DFT results

Crystal & Symmetry & Case & Functional & Remark & Result \\
\hline
α-quartz SiO2 & P3221 & Zr on Si's site next to a vacancy of Si, charge 0, atom: O with 1 Si at 1.60 Å and 1 Zr at 2.07 Å, 1.7 Å from the defect & r2SCAN ΔSCF & such values missed their lab check & O 1s XPS chemical shift relative to the defect-free host -1.97 eV; O 1s initial-state CLS vs. defect-free bulk -1.26 eV; final-state relaxation contribution to the O 1s BE shift from the perfect-lattice value -0.71 eV \\
amorphous Si$_3$N$_4$ with NH$_2$ and NH surface densities of 4.3 and 4.3 nm⁻², respectively & - & O atom (in CH3O3S; bonded to S; one of 2 alike) of reacted MeSO3H (split into CH3O3S (on Si) and H (on N)), coverage 0.86 per nm² & r2SCAN ΔSCF on r2SCAN+rVV10 geometries & not checked against measurements; one small patch, and a learned potential made the glass; the surface is metastable, as it has a lower form; other products may be lower & O 1s XPS chemical shift from O bound to S in gas-phase methanesulfonic acid (MSA) -1.80 eV; initial-state part of the O 1s shift (relative to O bonded to S in gaseous MeSO3H) -0.59 eV; final-state (screening) part of the O 1s shift (relative to O bonded to S in gaseous MeSO3H) -1.21 eV \\
bare NiSi(010), in the setting Pnma, whose b is the shortest axis & - & O atom (bonded to C, and to Si of the surface; O-C 1.26 Å, O-surface Si 1.81 Å) of intact adsorbed Mo(CO)6, coverage 0.89 per nm² & r2SCAN ΔSCF on r2SCAN+rVV10 geometries & not checked against measurements; the thin slab distorts; the surface is metastable, as it has a lower form; at best metastable, as a reacted form is lower; a bond of the surface opens & O 1s binding energy plus the adsorbate-free surface's work function, minus the 1s binding energy of O bonded to C in gaseous hexacarbonylmolybdenum -2.58 eV; initial-state part of the O 1s shift (relative to O bonded to C in gaseous hexacarbonylmolybdenum, after adding the adsorbate-free surface's work function) -0.17 eV; final-state (screening) part of the O 1s shift (relative to O bonded to C in gaseous hexacarbonylmolybdenum, after adding the adsorbate-free surface's work function) -2.41 eV \\
pristine tantalum (110) substrate & - & O atom (bonded to H and C, and to 2 Ta of the surface) of intact adsorbed MeOH, coverage 0.81 per nm² & RPBE ΔSCF on r2SCAN+rVV10 geometries & not checked against measurements; at best metastable, as a reacted form is lower & core-level O 1s binding-energy shift (relative to O bonded to H and C in gaseous MeOH, after adding the adsorbate-free surface's work function) -0.65 eV \\
amorphous SiO$_2$ film on amorphous InGaZnO$_4$ & - & O atom (bonded to 1 Si at 1.62 Å, 1 Zn at 2.18 Å and 1 In at 2.20 Å; 0.6 Å into the amorphous InGaZnO4 from the interface) in a stack & HSE06 ΔSCF & atoms' shifts narrowly missed their lab check; one small model of the interface & O 1s XPS peak shift towards higher binding energy from the average position inside the amorphous InGaZnO$_4$ 0.33 eV \\
bare α-Al2O3(0001) & - & O atom (bonded to H and O, and to Al of the surface) of intact adsorbed H2O2, coverage 0.73 per nm² & PBEsol ΔSCF on r2SCAN+rVV10 geometries & not checked against measurements; less sure, as electrons probably drifted into a level that the hole pulls down & ΔBE(O 1s) vs. O bonded to H and O in H$_2$O$_2$(g) -0.28 eV \\
amorphous In-Ga-Zn oxide (In:Ga:Zn = 1:1:4) & - & O atom (of a hydroxyl; neighbours Zn at 2.03 Å (which has 4 O), Zn at 2.05 Å (4 O), Zn at 2.10 Å (4 O); H at 1.003 Å; 1.0 Å from the defect) at interstitial H (charge -1; as a hydroxyl; nearest metals Zn at 2.5 Å, Zn at 2.5 Å, Zn at 2.5 Å, Zn at 2.6 Å and Zn at 3.1 Å) & r2SCAN ΔSCF & a learned potential made the glass; metals trap two of the electrons, and in HSE06 such forms are almost never as stable as charge +1; without the cell's charged background, about 0.2 eV higher per unit of positive charge & ΔE$_B$(O 1s) with respect to the pristine-film O average 1.43 eV \\
MgO & - & F substitutional on O neighboring interstitial H, charge 0, atom: O with 6 Mg at 2.03 to 2.16 Å, 2.3 Å from the defect & PBEsol ΔSCF on r2SCAN geometries & such values missed their lab check & O 1s XPS chemical shift relative to the defect-free host -0.30 eV \\
amorphous 3:1:1 indium-gallium-zinc oxide & - & O atom (neighbours Ga at 1.87 Å (which has 5 O), In at 2.18 Å (5 O), In at 2.25 Å (6 O), In at 2.30 Å (5 O)), defect-free, quenched sample 3 & LAK ΔSCF on r2SCAN geometries & not checked against measurements; a learned potential made the glass & ΔE$_B$(O 1s) with respect to the pristine-film O average 0.37 eV \\
a-InGaZnO$_4$ & - & O atom (of a hydroxyl; neighbours Zn at 1.99 Å (which has 4 O), Zn at 2.04 Å (6 O), In at 2.15 Å (6 O); H at 1.007 Å; 1.01 Å from the defect) at interstitial H (charge +1; as a hydroxyl; nearest metals Zn at 2.3 Å, Zn at 2.3 Å, Zn at 2.6 Å, Zn at 2.6 Å and In at 2.8 Å) & LAK ΔSCF on r2SCAN geometries & a learned potential made the glass; without the cell's charged background, about 0.2 eV higher per unit of positive charge & ΔE$_B$(O 1s) with respect to the pristine-film O average 0.91 eV \\
orthorhombic-phase Hf$_{0.5}$Zr$_{0.5}$O$_2$ with TiN(111) top and bottom electrodes and 5.6 O atoms added per nm² & - & O atom (bonded to 3 Ti at 2.21 to 2.28 Å and 2 Zr at 2.23 to 2.24 Å; 2.5 Å from the defect's centre; 1.4 Å outside the electrode's outer plane that the polarization points away from) at an O vacancy (3.8 Å into the orthorhombic Hf0.5Zr0.5O2 from the electrode's outer plane that the polarization points away from) in a stack & r2SCAN ΔSCF & atoms' shifts narrowly missed their lab check; one small model of the interface; the oxide has a head-to-head domain wall; the shift's zero is unsure by a few tenths of an eV & core-level O 1s binding-energy shift (relative to the mean line 3 to 5.5 Å from the metal in the orthorhombic Hf0.5Zr0.5O2 without the defect) -0.13 eV \\
a-Ga$_2$O$_3$ & - & random atom, defect-free & r2SCAN ΔSCF & not checked against measurements; a learned potential made the glass & O 1s ⟨ΔE$_b$⟩ over 32 sites (zero at the mean O binding energy of the film without defects) -0.02 eV; XPS binding-energy shift of O 1s from the oxygen average in the defect-free film (lowest value among 32 sites) -1.10 eV; O 1s core-level binding energy shift relative to the O average in the defect-free film (maximum over 32 sites) 0.55 eV; dispersion (1 s.d.) of oxygen 1s core-level shifts among 32 sites 0.41 eV; O 1s BE shift vs. the defect-free film's O mean (average of the 28 sites with 3 Ga as bonded neighbors) -0.02 eV; O 1s BE shift vs. the defect-free film's O mean (average of the 4 sites with 4 Ga as bonded neighbors) -0.02 eV \\
amorphous 1:3:2 indium-gallium-zinc oxide & - & O atom (neighbours Zn at 1.85 Å (which has 4 O), Ga at 1.85 Å (4 O), Ga at 1.88 Å (4 O)), defect-free, quenched sample 4 & LAK ΔSCF on r2SCAN geometries & not checked against measurements; a learned potential made the glass & ΔE$_B$(O 1s) with respect to the pristine-film O average 0.76 eV \\
SiO$_2$/Al$_{0.25}$Ga$_{0.75}$N (polar faces) & - & O atom (bonded to 1 Si at 1.62 Å and 1 Al at 1.75 Å with an angle of 125°; 0.9 Å into the amorphous SiO2 from the interface at the metal face (0001) of Al0.25Ga0.75N) in a stack & PBEsol ΔSCF on HSE06 geometries & atoms' shifts narrowly missed their lab check; one small model of the interface & O 1s XPS peak shift towards higher binding energy from the average position inside the amorphous SiO$_2$ -1.10 eV; initial-state O 1s core-level shift with respect to the average line position inside the a-SiO$_2$ -0.44 eV; final-state (relaxation) component of the O 1s chemical shift referenced to the mean peak position inside the amorphous SiO$_2$ -0.66 eV \\
rhombohedral LaAlO$_3$ & - & F substitutional on O, charge +1, atom: O with 2 Al at 1.82 to 1.89 Å and 4 La at 2.53 to 2.88 Å, 3.8 Å from the defect & r2SCAN ΔSCF & such values missed their lab check & O 1s XPS chemical shift relative to the defect-free host 0.35 eV; O 1s initial-state CLS vs. defect-free bulk 0.26 eV; final-state relaxation contribution to the O 1s BE shift from the perfect-lattice value 0.09 eV \\
ZnO & - & vanadium substitutional on Zn, charge +3, atom: O with 1 V at 1.74 Å and 3 Zn at 2.19 Å, 1.7 Å from the defect & r2SCAN ΔSCF & such values missed their lab check; less sure, as charge may have moved towards the hole & O 1s XPS chemical shift relative to the defect-free host 2.43 eV; final-state relaxation contribution to the O 1s BE shift from the perfect-lattice value -0.42 eV \\
monoclinic HfO$_2$(001) film on an amorphous SiO$_2$ substrate & - & O atom (bonded to 3 Hf at 2.02 to 2.18 Å; 2.5 Å from the defect's centre; 3.2 Å into the monoclinic HfO2 from the interface) at an O vacancy (charge 0; 1.8 Å into the monoclinic HfO2 from the interface) in a stack & PBEsol ΔSCF on HSE06 geometries & atoms' shifts narrowly missed their lab check; one small model of the interface & ΔBE (O 1s, same atom, with defect minus without) 0.10 eV; initial-state O 1s binding energy shift relative to the same atom in the defect-free structure 0.17 eV; final-state (screening) contribution to the O 1s binding energy shift relative to the same atom in the defect-free structure -0.07 eV \\
amorphous In-Ga-Zn oxide (In:Ga:Zn = 1:2:1) & - & O atom (neighbours Ga at 1.82 Å (which has 4 O), Ga at 1.89 Å (5 O), In at 2.09 Å (5 O); 2.66 Å from the defect) at an O vacancy (charge 0; the missing O was bonded to 1 In, 2 Ga and 1 Zn; nearest metals Ga at 1.6 Å, In at 1.7 Å, Ga at 2.5 Å, Zn at 2.6 Å and In at 3.8 Å) & r2SCAN ΔSCF & not checked against measurements; a learned potential made the glass & ΔE$_B$(O 1s) with respect to the pristine-film O average 0.22 eV \\
amorphous In-Ga-Zn oxide (In:Ga:Zn = 1:4:1) & - & O atom (neighbours Ga at 1.85 Å (which has 4 O), Ga at 1.91 Å (5 O), Ga at 2.05 Å (5 O); 2.34 Å from the defect) at an O vacancy (charge +2; the missing O was bonded to 1 In and 2 Ga; nearest metals Ga at 2.1 Å, Ga at 2.3 Å, Ga at 2.5 Å, In at 2.9 Å and Ga at 2.9 Å) & r2SCAN ΔSCF & not checked against measurements; a learned potential made the glass; without the cell's charged background, about 0.2 eV higher per unit of positive charge & ΔE$_B$(O 1s) with respect to the pristine-film O average 0.54 eV \\
amorphous 5:1:6 indium-gallium-zinc oxide & - & O atom (of a hydroxyl; neighbours Zn at 1.99 Å (which has 4 O), In at 2.28 Å (6 O), In at 2.38 Å (4 O); H at 0.975 Å; 0.97 Å from the defect) at interstitial H (charge -1; as a hydroxyl; nearest metals Zn at 2.4 Å, In at 2.6 Å, In at 2.8 Å, In at 2.9 Å and In at 3.1 Å) & r2SCAN ΔSCF & a learned potential made the glass; metals trap two of the electrons, and in HSE06 such forms are almost never as stable as charge +1; includes a lasting rearrangement of the glass; without the cell's charged background, about 0.2 eV higher per unit of positive charge & ΔE$_B$(O 1s) with respect to the pristine-film O average 1.51 eV \\
amorphous In-Zn oxide (In:Zn = 1:2) & - & O atom (neighbours Zn at 1.94 Å (which has 4 O), Zn at 1.97 Å (3 O), Zn at 2.07 Å (4 O), Zn at 2.17 Å (5 O); 2.73 Å from the defect) at an O vacancy (charge +2; the missing O was bonded to 1 In and 3 Zn; nearest metals Zn at 2.0 Å, Zn at 2.2 Å, In at 2.4 Å, Zn at 2.7 Å and Zn at 3.3 Å) & HSE06 ΔSCF on r2SCAN geometries & not checked against measurements; a learned potential made the glass; includes a lasting rearrangement of the glass; without the cell's charged background, about 0.2 eV higher per unit of positive charge & ΔE$_B$(O 1s) with respect to the pristine-film O average 0.11 eV \\
amorphous-SiO$_2$/β-Ga$_2$O$_3$($\bar{2}$01) stack & - & O atom (bonded to 1 Si at 1.66 Å and 3 Ga at 2.05 to 2.21 Å; 1.3 Å into the β-Ga2O3 from the interface) in a stack & PBEsol ΔSCF on HSE06 geometries & atoms' shifts narrowly missed their lab check; one small model of the interface & O 1s core-level shift relative to the mean binding energy inside the β-Ga$_2$O$_3$ 1.07 eV; initial-state part of the O 1s shift (relative to the mean line inside the β-Ga2O3) 0.76 eV; final-state (screening) part of the O 1s shift (relative to the mean line inside the β-Ga2O3) 0.31 eV \\
orthorhombic Si$_2$N$_2$O & Cmc2$_1$ & P substitutional on Si, charge -1, atom: O with 1 P at 1.61 Å and 1 Si at 1.65 Å, 1.6 Å from the defect & PBEsol ΔSCF on r2SCAN geometries & such values missed their lab check & O 1s XPS chemical shift relative to the defect-free host -0.55 eV \\
non-crystalline In-Zn oxide of metal composition In:Zn = 1:1 & - & O atom (neighbours Zn at 2.00 Å (which has 4 O), Zn at 2.01 Å (4 O), In at 2.09 Å (5 O), In at 2.25 Å (6 O)), defect-free, quenched sample 4 & r2SCAN ΔSCF & not checked against measurements; a learned potential made the glass & ΔE$_B$(O 1s) with respect to the pristine-film O average 0.08 eV \\
non-crystalline In-Zn oxide of metal composition In:Zn = 1:3 & - & O atom (neighbours Zn at 1.96 Å (which has 4 O), In at 2.18 Å (6 O), In at 2.26 Å (6 O), In at 2.38 Å (6 O); 3.27 Å from the defect) at an O vacancy (charge 0; the missing O was bonded to 1 In and 3 Zn; nearest metals Zn at 1.8 Å, Zn at 1.8 Å, Zn at 1.8 Å, In at 2.2 Å and Zn at 3.1 Å) & r2SCAN ΔSCF & not checked against measurements; a learned potential made the glass; includes a lasting rearrangement of the glass & ΔE$_B$(O 1s) with respect to the pristine-film O average -0.54 eV \\
clean (110) surface of InP & - & O atom (bonded to H and C) of intact adsorbed acetic acid, coverage 0.68 per nm² & PBEsol ΔSCF on r2SCAN+rVV10 geometries & not checked against measurements; less sure, as electrons probably drifted into a level that the hole pulls down & binding-energy shift ΔE$_b$ of the O 1s photoemission peak, taking O attached to both H and C in gas-phase AcOH as zero -1.45 eV \\
Hf$_{0.5}$Zr$_{0.5}$O$_2$/SiO$_2$ gate stack on Si(001) & - & O atom (bonded to 2 Si at 1.64 to 1.65 Å with an angle of 167°; 2.6 Å into the amorphous SiO2 from the Si/SiO2 interface at the channel's lower face) in a stack & r2SCAN ΔSCF on HSE06 geometries & atoms' shifts narrowly missed their lab check; one small model of the interface & O 1s core-level shift relative to the mean binding energy inside the amorphous SiO$_2$ on the channel's top face 0.18 eV \\
non-crystalline In-Ga oxide of metal composition In:Ga = 3:1 & - & O atom (neighbours In at 2.11 Å (which has 6 O), In at 2.17 Å (6 O), In at 2.17 Å (6 O)), defect-free, quenched sample 4 & r2SCAN ΔSCF & not checked against measurements; a learned potential made the glass & ΔE$_B$(O 1s) with respect to the pristine-film O average -0.45 eV \\
monoclinic HfO2(010) between W(110) electrodes with 5.6 more O per nm² & - & O atom (bonded to 1 Al at 1.89 Å, 1 W at 2.01 Å and 1 Hf at 2.09 Å; bonded to the added Al; 2.0 Å into the monoclinic HfO2(010) from the electrode's outer plane) at Al on Hf's site (3.0 Å into the monoclinic HfO2(010) from the electrode's outer plane) in a stack & PBEsol ΔSCF on r2SCAN geometries & atoms' shifts narrowly missed their lab check; one small model of the interface; the shift's zero is unsure by a few tenths of an eV & O 1s core-level binding-energy shift ΔE$_B$ from the mean peak position 3 to 5.5 Å from the metal in monoclinic HfO$_2$(010) with the defect absent -0.83 eV; O 1s core-level shift in the initial-state approximation, referenced to the average over sites 3–5.5 Å from the metal in defect-free m-HfO$_2$(010) -0.49 eV; final-state part of the O 1s CLS vs. the mean line in pristine m-HfO$_2$(010) at 3–5.5 Å from the metal -0.34 eV \\
bare Ir(111) & - & O atom (bonded to 3 Ir of the surface) of reacted O3 (split into O2 (on Ir) and O (on Ir)), coverage 0.98 per nm² & PBEsol ΔSCF on r2SCAN+rVV10 geometries & not checked against measurements; other products may be lower & O 1s binding energy shift relative to O bonded to O in gas-phase O$_3$, after adding the work function of the adsorbate-free surface -5.61 eV \\
monoclinic ZrO2 & P21/c & vacancy of O, charge +2, on the O site with 3 Zr at 2.05 to 2.16 Å, atom: O with 4 Zr at 2.10 to 2.39 Å, 2.2 Å from the defect & PBEsol ΔSCF on r2SCAN geometries & such values missed their lab check & O 1s core-level shift relative to the same site in the perfect crystal 0.71 eV; O 1s core-level shift with respect to the site-averaged pristine bulk value 0.94 eV \\
amorphous 4:1:1 indium-gallium-zinc oxide & - & O atom (neighbours In at 2.07 Å (which has 5 O), In at 2.10 Å (5 O), In at 2.12 Å (4 O), In at 2.53 Å (6 O); 2.79 Å from the defect) at an O vacancy holding two H (charge 0; as two H on metals; the missing O was bonded to 4 In; nearest metals In at 2.2 Å, In at 2.2 Å, In at 2.2 Å, In at 2.3 Å and In at 3.7 Å) & r2SCAN ΔSCF & not checked against measurements; a learned potential made the glass; includes a lasting rearrangement of the glass & ΔE$_B$(O 1s) with respect to the pristine-film O average -0.02 eV \\